SiCl4 on amorphous SiO2 (4.1 F per nm²), molecular adsorbate, areal density 0.69 nm⁻² by CCSD(T)-corrected RPA+rSE//r²SCAN+rVV10 (remark: not checked against measurements; one small patch, and a learned potential made the glass; the surface is metastable, as it has a lower form) -> binding energy to the surface (negative if bound) -0.43 eV
amorphous InGaZnO4 of low density (5.24 g/cm³), Ga atom (neighbours O at 1.78, 1.86, 1.88 and 1.93 Å; nearest metal Zn at 2.75 Å), defect-free, quenched sample 8 by r²SCAN ΔSCF (remark: not checked against measurements; a learned potential made the glass) -> Ga 2p core-level binding energy shift relative to the Ga average in the defect-free film -0.09 eV